{"compound": "La2MoO6 (lanthanum molybdenum oxide)", "space_group": "I41/acd, no. 142", "method": "r²SCANh", "remark": "without LO-TO splitting", "highest Γ-point phonon frequency [cm^-1]": 937}